formula, space group, case, method, result
PtRuGeSi, P21, biaxially strained by -1.5% in the (010) plane, PBE, longest Ge–neighbour distance in the first coordination sphere 3.133 Å; perpendicular strain ε_⊥ along the (010) normal 1.945 %
Ti4Si3Ge, Fmmm, -, r2SCAN, longest Ge–neighbour distance in the first coordination sphere 2.865 Å
Sn2GeSe6, C2/m, biaxially strained by +2.4% in the (001) plane, PBE+D3(BJ), longest Ge–neighbour distance in the first coordination sphere 2.652 Å; perpendicular strain ε_⊥ along the (001) normal -1.817 %
SnGeHf2O8, Cmm2, under 8 GPa pressure, PBE, longest Ge–neighbour distance in the first coordination sphere 1.931 Å; volume change -3.620 %
Sn4Ge3Si5, Cm, +3% biaxial strain in the (100) plane, PBEsol, longest Ge–neighbour distance in the first coordination sphere 2.700 Å; perpendicular strain ε_⊥ along the (100) normal -2.754 %
SnGeSSe, P21/m, biaxially strained by -1% in the (001) plane, rev-vdW-DF2, longest Ge–neighbour distance in the first coordination sphere 2.634 Å
Fe3MnGe8, C222, -1% [010] uniaxial strain, LDA, longest Ge–neighbour distance in the first coordination sphere 3.081 Å; mean lateral strain ε_lat 0.233 %
Y2GeSiO7, Cm, +1.5% [001] uniaxial strain, r2SCAN, longest Ge–neighbour distance in the first coordination sphere 1.754 Å; mean lateral strain ε_lat -0.502 %